DFT results

wurtzite GaN (P63mc), Cd on Ga's site next to Si on Ga's site, charge 0, C1 symmetry, local vibrational mode: the 2nd highest of 10 found about its light atoms, mainly a stretch of N-Si
functional: DFT (r2SCAN)
remark: the defect has a further local mode, which wasn't calculated; may lie within the host's longitudinal optical band
fractional contribution to the kinetic energy of the mode from one nitrogen atom located 1.78 Å from the defect silicon: 0.60
mode kinetic energy fraction on the defect Si: 0.18

HfSiO4 (I4_1/amd), complex of the oxygen vacancy and a nitrogen substitutional on oxygen, charge +3, C1 symmetry, local vibrational mode: the highest of 2, an asymmetric O-N-Si stretch, in a phonon gap
functional: DFT (r2SCAN)
fractional contribution to the kinetic energy of the mode from one oxygen atom located 1.57 Å from the defect nitrogen: 0.48
mode kinetic energy fraction on the defect N: 0.29
kinetic energy fraction of the mode localized on a Si neighbor at 1.81 Å from the defect N: 0.07
fraction of the mode's kinetic energy on a nearby Si atom: 0.07
polar angle θ of the displacement relative to c (defect N): 39 °